DFT results

TaW2Sn [Ama2] / PBEsol / formation energy 0.1 eV/atom